Task: estimate the r²SCAN on HSE06 geometries result for the gallium–vacancy complex (GaZn–VIn) in GaInO$_4$Zn (P2/m) (Ga and Zn ordered in rows, charge -1, spin 1/2, on the In site with 6 O at a mean 2.19 Å, about Cs symmetry).
Answer: sum of Ga atomic spin populations 0.00 electrons, sum of In atomic spin populations -0.01 electrons, sum of O atomic spin populations 0.99 electrons and sum of Zn atomic spin populations 0.03 electrons